WC gives V2Pd3Zn (P4/mmm) a D(E) averaged from about 0.2 eV below to about 0.2 eV above EF of 0.751 states/eV per atom.
PBEsol gives HfPdAs (P-62m) a D(E) averaged from about 0.2 eV below to about 0.2 eV above EF of 0.587 states/eV per atom.
LDA predicts that ordered SrSi0.25Ge0.75 (Cm) has a D(E) averaged from about 0.2 eV below to about 0.2 eV above EF of 0.393 states/eV per atom.
LDA gives PbTiS3 (Pm-3m) a D(E) averaged from about 0.2 eV below to about 0.2 eV above EF of 0.326 states/eV per atom.
r²SCAN predicts that AgSbTe2 (silver antimony telluride) (Amm2) has a D(E) averaged from about 0.2 eV below to about 0.2 eV above EF of 0.363 states/eV per atom, a Fermi velocity averaged over the Fermi surface of 6.161 10⁵ m/s and an energy per atom referenced to the Cmmm structure of -0.69 meV/atom.
PBEsol gives Sc3PtCu2 (P4/mmm) a D(E) averaged from about 0.2 eV below to about 0.2 eV above EF of 0.746 states/eV per atom, a modulus of rigidity (Hill average) of 48.62 GPa, a Young's modulus (Voigt–Reuss–Hill average) of 127.5 GPa, a second-order elastic constant C11 of 170.0 GPa, a second-order elastic constant C12 of 84.77 GPa and a second-order elastic constant C13 of 86.52 GPa.
EV93 predicts that Pt2Al3 (P-3m1) (+2% uniaxial strain along [11-20]) has a D(E) averaged from about 0.2 eV below to about 0.2 eV above EF of 0.178 states/eV per atom.
HSE06 gives TiWMoCo (Imm2) (+0.5% uniaxial strain along [010]) a D(E) averaged from about 0.2 eV below to about 0.2 eV above EF of 0.566 states/eV per atom, a near-EF spin polarization of 29.32 %, a max. atomic spin moment ms of 1.936 μ_B, an E_strained − E_unstrained of 0.268 meV/atom and a uniaxial stress (tension positive) of 1.320 GPa.
LDA gives PdAu2 (C2/m) (-3.6% uniaxial strain along [010]) a D(E) averaged from about 0.2 eV below to about 0.2 eV above EF of 0.388 states/eV per atom.
PBEsol gives ordered Ta0.5Nb0.5VS3 (R3) a D(E) averaged from about 0.2 eV below to about 0.2 eV above EF of 0.502 states/eV per atom.
WC gives ordered W0.5Mo0.5Pd2 (P4/mmm) a D(E) averaged from about 0.2 eV below to about 0.2 eV above EF of 0.762 states/eV per atom.
rSCAN gives ordered Sn0.5Ge0.125Si0.375 (P3m1) a D(E) averaged from about 0.2 eV below to about 0.2 eV above EF of 0.224 states/eV per atom.
r²SCAN predicts that MgDy2S3 (P-3m1) has a D(E) averaged from about 0.2 eV below to about 0.2 eV above EF of 1.956 states/eV per atom, a near-EF spin polarization of -91.50 % and a max. atomic spin moment ms of 4.447 μ_B.
r²SCAN+SOC predicts that La3Au2Pb4 (C2/m) has a D(E) averaged from about 0.2 eV below to about 0.2 eV above EF of 0.450 states/eV per atom.
r²SCAN+D3(BJ) predicts that Ce2GeCl2 (P-3m1) (at 2 GPa) has a D(E) averaged from about 0.2 eV below to about 0.2 eV above EF of 3.418 states/eV per atom, a near-EF spin polarization of 93.61 % and a max. atomic spin moment ms of 0.780 μ_B.
r²SCAN predicts that PrAgAl3 (I4mm) has a D(E) averaged from about 0.2 eV below to about 0.2 eV above EF of 0.657 states/eV per atom, a near-EF spin polarization of 51.93 %, a modulus of rigidity (Hill average) of 45.08 GPa, a Young's modulus (Voigt–Reuss–Hill average) of 112.9 GPa, a second-order elastic constant C11 of 129.2 GPa and a second-order elastic constant C12 of 38.27 GPa.